Computed values

At the harmonic transition-state theory on RPBE//rev-vdW-DF2 level, the dissociation of adsorbed CH₃CH(CH₃)OH into adsorbed CH₃CH(CH₃)O and H on PF₃-precovered Rh(111) (3.0 PF₃ per nm²) (1.01 nm² cell) (remark: may be too fast, as any rise to the separated fragments isn't counted) shows a decadic logarithm of the forward rate coefficient in s⁻¹ at 200 °C of 3.8, a decadic logarithm of the forward rate coefficient in s⁻¹ at 300 °C of 5.4 and a decadic logarithm of the forward rate coefficient in s⁻¹ at 400 °C of 6.5.